Computed values

Formula & Space group & Case & Theory & Remark & Result \\
\hline
monoclinic RuNb$_4$Ta$_4$ (40-3) surface & C2/m, no. 12 & - & r2SCAN & - & surface energy γ 2.54 J/m2 \\
monoclinic GaInAg$_2$O$_4$ (001) surface & P2/m, no. 10 & slab: large & the study of adsorption in HSE06 (starting from r2SCAN's structures) & at this coverage & ΔE$_{ads}$(CO) at the HSE06 level -1.04 eV \\